DFT results

At the r2SCAN meta-GGA level, V3C (space group Pnma) shows an ε2^inter(3 eV) of 21 and an ε2^inter(5 eV) of 11.
According to r2SCAN meta-GGA, MgPd4In3 (space group I4/mmm) has a bare conduction-electron plasma energy Ep of 7.67 eV, a minimum unscreened plasma energy over polarizations of 7.54 eV, a position of the lowest plasmon resonance of 11.72 eV, a plasmonic figure of merit −ε′/ε″ at 633 nm of 2.0, a solar absorptance at zero transmittance of 27 % and a VLT (10 nm film) of 61 %.
According to r2SCAN+rVV10, Sr2InBi2 (space group Cmc21) has a plasma frequency ωp of 2.77 eV, a root-mean-square Fermi velocity of 7.39 ×10⁵ m/s, a resistivity–mean free path product (ρλ) of 51.7 ×10⁻¹⁶ Ω m², a lowest Drude plasma frequency of 0.75 eV, a largest principal value of ωp of 4.68 eV and a ρλ along the most favorable axis of 19.0 ×10⁻¹⁶ Ω m².
According to r2SCAN meta-GGA, ScMnNi4 (space group F-43m) has a volume per atom of 12.7 Å³ per atom.
According to r2SCAN+rVV10 shifted to the HSE06 gap, Cs2AuH (space group Cmcm) has a calculated offset of the absorption onset above the band gap of 0.78 eV, a direct optical absorption onset E_onset at 10 μm⁻¹ of 1.59 eV, a direct absorption coefficient at 589 nm of 11 per μm and an ideal solar conversion efficiency of a 0.5 micron thick PV cell without phonon-assisted absorption of 11.0 %.
According to r2SCAN meta-GGA, C14 Laves phase KNa2 has a K 3p orbital occupancy per atom of 6.0 and a mean energy of the filled potassium 3p states measured from the Fermi level of -16.03 eV.
According to r2SCAN meta-GGA, SrMgIn (space group Pnma) has a R(450 nm) of 53 %, a R(550 nm) of 58 %, a R(633 nm) of 63 % and a R(650 nm) of 63 %.
According to r2SCAN+rVV10, SnN2S2 (space group C2/m) has a mean Bader effective charge QB of Sn of 1.70 e, a mean Bader effective charge QB of N of -0.01 e and a mean Bader effective charge QB of S of -0.84 e.
At the r2SCAN+U level, CaMg14CoO16 (space group Pmmm) shows an energy above the convex hull of 37 meV/atom and a ρ of 3.74 g cm⁻³.
According to r2SCAN meta-GGA, Ti4NiIr3 (space group I4/mmm) has a size of the Ni NMR quadrupolar coupling CQ of 6.08 MHz and a highest-frequency Ni NQR line of 3.04 MHz.
According to HSE06 hybrid DFT, Fr3V3O8 (space group P-3m1) has a calculated bandgap of 2.59 eV.
According to r2SCAN meta-GGA, LaRh3C (space group Pm-3m) has a plasma frequency ωp of 2.99 eV, a root-mean-square Fermi velocity of 5.46 ×10⁵ m/s and a resistivity–mean free path product (ρλ) of 34.0 ×10⁻¹⁶ Ω m².
According to r2SCAN meta-GGA, SrSc2Pd3 (space group P4/mmm) has an electronic density of states at the Fermi level N(EF) of 0.60 per eV per atom.
According to r2SCAN meta-GGA, Mg2In (space group Pnma) has a small-sphere absorption in water over the 400–700 nm range of 6.0 μm²/μm³ and a small-sphere absorption in water over the 700–1350 nm range of 1.6 μm²/μm³.
According to r2SCAN meta-GGA, LaMgB12 (space group P4/mmm) has an ε2^inter(0.5 eV) of 15, an ε2^inter(0.75 eV) of 5.5, an ε2^inter(1 eV) of 5.5, an ε2^inter(1.25 eV) of 3.8, an ε2^inter(1.5 eV) of 2.2 and an ε2^inter(2 eV) of 1.3.
At the r2SCAN meta-GGA level, MgCoZn11 (space group C2/m) shows a Mg-site Vzz of -0.71 ×10²¹ V/m², an asymmetry parameter η of the Mg EFG tensor of 0.41, a size of the Mg NMR quadrupolar coupling CQ of 3.44 MHz, a highest-frequency Mg NQR line of 1.00 MHz, a Co-site Vzz of -1.40 ×10²¹ V/m² and an asymmetry parameter η of the Co EFG tensor of 0.80.
At the r2SCAN+rVV10 level, Ba2MnUTe6 (space group I4/m) shows a volume per atom of 34.8 Å³ per atom.
According to r2SCAN meta-GGA, LaMg2Pd2 (space group I4/mmm) has a formation enthalpy of -0.66 eV/atom.
According to r2SCAN meta-GGA, scheelite gadolinium niobate has an average on-site plus induced spin moment μs per Gd of 7 μB.
According to r2SCAN meta-GGA, GdCo4B (space group P6/mmm) has a CIELAB lightness of 80, a CIELAB a* of 0.00, a b* value of 2 and a CIE 1976 a,b chroma of 2.
According to r2SCAN+U, Rb3SrNp2O9 (space group P3m1) has a total ms (with SOC) of 0.94 μB per formula unit.
At the r2SCAN+rVV10 level, Ag2ZnI4 (space group Pmn21) shows a K0 of 19 GPa.
At the r2SCAN meta-GGA level, Chevrel-phase NdMo6S8 shows a mean Nd Bader volume of 19.5 Å³, a mean Mo Bader volume of 13.2 Å³ and a mean S Bader volume of 22.5 Å³.
According to HSE06 hybrid DFT, Y2MgMnO6 (space group C2/m) has a calculated bandgap of 4.22 eV.
At the r2SCAN+U level, SrCo2(AsO4)2 (space group P-1) shows a mean Bader effective charge QB of Sr of 1.71 e, a mean Bader effective charge QB of Co of 1.43 e, a mean Bader effective charge QB of As of 2.80 e and a mean Bader effective charge QB of O of -1.27 e.
According to r2SCAN meta-GGA, Y4RhIr (space group C2/c) has a volume per atom of 25.2 Å³ per atom.
At the r2SCAN+U+rVV10 level, Na3Li3MnBr8 (space group R-3m) shows an energy separation to the next valence band of the same spin of 0.14 eV.
At the r2SCAN meta-GGA level, ordered K0.25Li0.75PaS3 (space group Im-3) shows a volume per atom of 24.4 Å³ per atom.
According to r2SCAN+rVV10, MgBr2·9H2O (space group C2/c) has a b-axis hole mass mh,b of 28 mₑ and a hole effective mass mh* at 4° from [100] of 48 mₑ.
At the r2SCAN+rVV10 level, C20H14Te2 (space group C2/c) shows a Te-site Vzz of -90.5 ×10²¹ V/m² and an asymmetry parameter η of the Te EFG tensor of 0.38.
At the r2SCAN meta-GGA level, rutile molybdenum dioxide (space group P42/mnm) shows an average on-site plus induced spin moment μs per Mo of 1.99 μB.
According to r2SCAN+rVV10, AsP (space group P3m1) has an arsenic 4s density of states at the Fermi energy per eV per arsenic atom of 0.011, an arsenic 4p density of states at the Fermi energy per eV per arsenic atom of 0.052 and a phosphorus 3p density of states at the Fermi energy per eV per phosphorus atom of 0.060.